Zr2BiKO6 in R3 | r2SCAN | atomic volume: 14.4 Å^3/atom
Au2NaK3As2 in Pm, at p = 8 GPa | r2SCAN | atomic volume: 22.9 Å^3/atom
Nb3HfO8 in Pmmm | r2SCAN | atomic volume: 12.0 Å^3/atom
In8P7Sb in P-4m2 | HISS+SOC | atomic volume: 26.2 Å^3/atom
Gd4Rb3CsS8 in R-3m | MACE-MPA-0 (machine-learned potential) | atomic volume: 29.0 Å^3/atom
C6H18Si2Te in C2/c | rVV10 | atomic volume: 10.6 Å^3/atom
FePdCl4 in I-4, parallel (FM) spin order | PBEsol | atomic volume: 25.4 Å^3/atom
Al3Ti3Co2 in P4/mmm | PET-OMat-S (machine-learned potential) | atomic volume: 14.3 Å^3/atom
SnTiBa2O6 in Pmm2 | r2SCAN | atomic volume: 13.6 Å^3/atom
ε-indium monoselenide in P-6m2 | PBEsol+D3(BJ) | atomic volume: 28.3 Å^3/atom
Al2In3B2N7 in I4mm, at p = 6 GPa | PBEsol | atomic volume: 9.8 Å^3/atom
PtZrSe3Te in Cm, at p = 1 GPa | rev-vdW-DF2 | atomic volume: 24.4 Å^3/atom